Simulation summary

compound  symmetry  functional  result
ordered Hf0.75Zr0.25Al2  P3m1  DFT (r2SCAN)  bulk modulus B0 127 GPa
Al1 Au1 Hf1  P-62m  DFT (r2SCAN)  Hf 5d electron count per atom (filled states) 3.0; occupied Hf 5d band centre relative to EF -2.92 eV; Au 5d electron count per atom (filled states) 9.4; occupied Au 5d band centre relative to EF -6.41 eV; Al 3p electron count per atom (filled states) 2.6; occupied Al 3p band centre relative to EF -3.95 eV